Simulation summary

[r²SCAN] hexagonal Si2Y, r2SCAN-optimized geometry (remark: the lattice has imaginary phonons at 295 K in one or more functionals): a-axis ρ₀λ figure of merit in the constant-mean-free-path approximation = 6.73 ×10⁻¹⁶ Ω m², (ρ₀λ)_c, constant mean free path = 12.9 ×10⁻¹⁶ Ω m², resistivity × mean free path (constant MFP, based on direction-averaged conductivity) = 8.00 ×10⁻¹⁶ Ω m²
[r²SCAN] AuNa2 (space group I4/mcm, tetragonal), r2SCAN-optimized geometry: a-axis ρ₀λ figure of merit in the constant-mean-free-path approximation = 24.7 ×10⁻¹⁶ Ω m², (ρ₀λ)_c, constant mean free path = 9.05 ×10⁻¹⁶ Ω m², resistivity × mean free path (constant MFP, based on direction-averaged conductivity) = 15.7 ×10⁻¹⁶ Ω m²
[r2SCAN+SOC] PdSiSr (space group P2_13, cubic), r2SCAN-optimized geometry: ρλ at constant λ = 41.3 ×10⁻¹⁶ Ω m²
[r2SCAN+SOC] BC3Lu3 (space group Cmcm, orthorhombic), r2SCAN-relaxed structure, a < b < c: a-axis ρ₀λ figure of merit in the constant-mean-free-path approximation = 54.9 ×10⁻¹⁶ Ω m², (ρ₀λ)_b, constant mean free path = 54.5 ×10⁻¹⁶ Ω m², (ρ₀λ)_c, constant mean free path = 53.5 ×10⁻¹⁶ Ω m², resistivity × mean free path (constant MFP, based on direction-averaged conductivity) = 54.3 ×10⁻¹⁶ Ω m²
[RPBE] Ru2Si (space group Pnma, orthorhombic) (remark: not checked against measurements): a-axis ρ₀λ figure of merit in the constant-mean-free-path approximation = 15.7 ×10⁻¹⁶ Ω m², (ρ₀λ)_b, constant mean free path = 9.44 ×10⁻¹⁶ Ω m², (ρ₀λ)_c, constant mean free path = 14.6 ×10⁻¹⁶ Ω m², (ρ₀λ)_avg, average over transport directions, constant mean free path = 12.6 ×10⁻¹⁶ Ω m²
[r²SCAN] Li2Pd (space group P6/mmm), r2SCAN structure (remark: the lattice has imaginary phonons at 295 K in one or more functionals): a-axis ρ₀λ figure of merit in the constant-mean-free-path approximation = 20.3 ×10⁻¹⁶ Ω m², (ρ₀λ)_c, constant mean free path = 7.32 ×10⁻¹⁶ Ω m², resistivity × mean free path (constant MFP, based on direction-averaged conductivity) = 12.7 ×10⁻¹⁶ Ω m²
[PBEsol] B2 HgLi, r2SCAN-optimized geometry: ρλ at constant λ = 9.16 ×10⁻¹⁶ Ω m²
[PBEsol] CaNi4Sn2 (space group I4/mcm, tetragonal), r2SCAN-optimized geometry: a-axis ρ₀λ figure of merit in the constant-mean-free-path approximation = 20.8 ×10⁻¹⁶ Ω m², (ρ₀λ)_c, constant mean free path = 10.5 ×10⁻¹⁶ Ω m², resistivity × mean free path (constant MFP, based on direction-averaged conductivity) = 15.7 ×10⁻¹⁶ Ω m²
[LAK] L12 LaPb3 (space group Pm-3m, cubic), r2SCAN-optimized geometry: ρλ at constant λ = 10.6 ×10⁻¹⁶ Ω m²
[r2SCAN+SOC] InPt (space group C2/m, monoclinic), r²SCAN geometry, b < c < a setting: resistivity × mean free path (constant MFP, based on direction-averaged conductivity) = 16.7 ×10⁻¹⁶ Ω m²
[r²SCAN] Al5Ba5Pb (space group P-6m2, hexagonal), r2SCAN-optimized geometry: a-axis ρ₀λ figure of merit in the constant-mean-free-path approximation = 44.2 ×10⁻¹⁶ Ω m², (ρ₀λ)_c, constant mean free path = 51.9 ×10⁻¹⁶ Ω m², resistivity × mean free path (constant MFP, based on direction-averaged conductivity) = 46.5 ×10⁻¹⁶ Ω m²
[PBEsol] AlCNb2 MAX phase, r2SCAN-optimized geometry: a-axis ρ₀λ figure of merit in the constant-mean-free-path approximation = 9.97 ×10⁻¹⁶ Ω m², (ρ₀λ)_c, constant mean free path = 38.9 ×10⁻¹⁶ Ω m², resistivity × mean free path (constant MFP, based on direction-averaged conductivity) = 13.3 ×10⁻¹⁶ Ω m²
[LAK] B2 LaMg, r2SCAN-optimized geometry: ρλ at constant λ = 16.1 ×10⁻¹⁶ Ω m²
[r²SCAN] shandite-type Pb2Rh3S2, r2SCAN-optimized geometry: a-axis ρ₀λ figure of merit in the constant-mean-free-path approximation = 21.3 ×10⁻¹⁶ Ω m², (ρ₀λ)_c, constant mean free path = 24.7 ×10⁻¹⁶ Ω m², resistivity × mean free path (constant MFP, based on direction-averaged conductivity) = 22.3 ×10⁻¹⁶ Ω m²
[r²SCAN] Nb2Se3 (space group P2_1/m, monoclinic), crystal structure from r2SCAN, cell edges b, a, c in order of increasing length: resistivity × mean free path (constant MFP, based on direction-averaged conductivity) = 44.7 ×10⁻¹⁶ Ω m²
[r2SCAN+SOC] Ca3AuN (space group Pm-3m), r2SCAN structure: ρλ at constant λ = 28.1 ×10⁻¹⁶ Ω m²
[r2SCAN+SOC] Pd3Si (space group Pnma, orthorhombic), r²SCAN geometry, c < a < b setting: a-axis ρ₀λ figure of merit in the constant-mean-free-path approximation = 32.9 ×10⁻¹⁶ Ω m², (ρ₀λ)_b, constant mean free path = 27.9 ×10⁻¹⁶ Ω m², (ρ₀λ)_c, constant mean free path = 35.6 ×10⁻¹⁶ Ω m², resistivity × mean free path (constant MFP, based on direction-averaged conductivity) = 31.8 ×10⁻¹⁶ Ω m²
[r2SCAN+SOC] LaNiP (space group P6_3/mmc, hexagonal), r2SCAN-optimized geometry: a-axis ρ₀λ figure of merit in the constant-mean-free-path approximation = 20.2 ×10⁻¹⁶ Ω m², (ρ₀λ)_c, constant mean free path = 90.7 ×10⁻¹⁶ Ω m², resistivity × mean free path (constant MFP, based on direction-averaged conductivity) = 27.2 ×10⁻¹⁶ Ω m²
[LAK] L12 Ag3Mg, r2SCAN-optimized geometry: ρλ at constant λ = 8.62 ×10⁻¹⁶ Ω m²
[r2SCAN+SOC] Li5Sn2 (space group R-3m, rhombohedral), r2SCAN-optimized geometry: a-axis ρ₀λ figure of merit in the constant-mean-free-path approximation = 23.9 ×10⁻¹⁶ Ω m², (ρ₀λ)_c, constant mean free path = 28.2 ×10⁻¹⁶ Ω m², resistivity × mean free path (constant MFP, based on direction-averaged conductivity) = 25.2 ×10⁻¹⁶ Ω m²
[r²SCAN] HfCuSiAs (space group P4/nmm), r2SCAN structure: a-axis ρ₀λ figure of merit in the constant-mean-free-path approximation = 22.9 ×10⁻¹⁶ Ω m², (ρ₀λ)_c, constant mean free path = 72.3 ×10⁻¹⁶ Ω m², resistivity × mean free path (constant MFP, based on direction-averaged conductivity) = 29.6 ×10⁻¹⁶ Ω m²
[RPBE] ordered Mg0.5Zn0.5Ag (space group Fm-3m, cubic) (remark: not checked against measurements): ρλ at constant λ = 9.14 ×10⁻¹⁶ Ω m²
[PBEsol] HfReSi (space group P-62m, hexagonal), r2SCAN-optimized geometry: a-axis ρ₀λ figure of merit in the constant-mean-free-path approximation = 62.6 ×10⁻¹⁶ Ω m², (ρ₀λ)_c, constant mean free path = 20.0 ×10⁻¹⁶ Ω m², resistivity × mean free path (constant MFP, based on direction-averaged conductivity) = 36.6 ×10⁻¹⁶ Ω m²
[TASK] AuIn2 (space group Fm-3m) (remark: not checked against measurements): ρλ at constant λ = 11.1 ×10⁻¹⁶ Ω m²
[LAK] LuAuSi (space group P-6m2), r2SCAN structure: a-axis ρ₀λ figure of merit in the constant-mean-free-path approximation = 65.7 ×10⁻¹⁶ Ω m², (ρ₀λ)_c, constant mean free path = 75.1 ×10⁻¹⁶ Ω m², resistivity × mean free path (constant MFP, based on direction-averaged conductivity) = 68.6 ×10⁻¹⁶ Ω m²
[r²SCAN] Ca2Ir2Si (space group C2/c), r2SCAN structure, axes b < c < a: resistivity × mean free path (constant MFP, based on direction-averaged conductivity) = 39.6 ×10⁻¹⁶ Ω m²
[LAK] As3Sr (space group C2/m, monoclinic), DFT structure at the r2SCAN level, a axis longest and c shortest (remark: without dispersion, so weakly bound layers or chains may lie too far apart; its Fermi surface is small, so slight doping could change this greatly): resistivity × mean free path (constant MFP, based on direction-averaged conductivity) = 2010 ×10⁻¹⁶ Ω m²
[r²SCAN] Au2LaSi2 (space group I4/mmm, tetragonal), r2SCAN-optimized geometry: a-axis ρ₀λ figure of merit in the constant-mean-free-path approximation = 18.0 ×10⁻¹⁶ Ω m², (ρ₀λ)_c, constant mean free path = 15.8 ×10⁻¹⁶ Ω m², resistivity × mean free path (constant MFP, based on direction-averaged conductivity) = 17.2 ×10⁻¹⁶ Ω m²
[HSE06] hR6-CaSi2 (remark: not checked against measurements): a-axis ρ₀λ figure of merit in the constant-mean-free-path approximation = 41.0 ×10⁻¹⁶ Ω m², (ρ₀λ)_c, constant mean free path = 82.5 ×10⁻¹⁶ Ω m², (ρ₀λ)_avg, average over transport directions, constant mean free path = 49.3 ×10⁻¹⁶ Ω m²
[LAK] GaMg3Ni2 (space group Fd-3m, cubic), r2SCAN-optimized geometry: ρλ at constant λ = 14.8 ×10⁻¹⁶ Ω m²
[r²SCAN] GaGeSr (space group P6_3/mmc, hexagonal), r2SCAN-optimized geometry: a-axis ρ₀λ figure of merit in the constant-mean-free-path approximation = 35.4 ×10⁻¹⁶ Ω m², (ρ₀λ)_c, constant mean free path = 20.9 ×10⁻¹⁶ Ω m², resistivity × mean free path (constant MFP, based on direction-averaged conductivity) = 28.8 ×10⁻¹⁶ Ω m²
[r²SCAN] OsSiTi (space group Ima2, orthorhombic), r²SCAN geometry, c < a < b setting: a-axis ρ₀λ figure of merit in the constant-mean-free-path approximation = 21.7 ×10⁻¹⁶ Ω m², (ρ₀λ)_b, constant mean free path = 61.6 ×10⁻¹⁶ Ω m², (ρ₀λ)_c, constant mean free path = 57.5 ×10⁻¹⁶ Ω m², resistivity × mean free path (constant MFP, based on direction-averaged conductivity) = 37.7 ×10⁻¹⁶ Ω m²